[r²SCAN] CaZr4Zn5 (P4/mmm), (101) surface, 9.9 Å film: mean distance to the nearest neighbour = 2.840 Å, distance between the film's outermost nuclei = 9.190 Å, shortest distance between two atoms = 2.741 Å
[GGA-PBEsol] hexagonal Pd₆Ge₂S (#189): bulk modulus = 173 GPa